DFT results

Ga2PBr (space group P-6m2) was studied in PBE, where its electron effective mass equals 0.77 electron masses.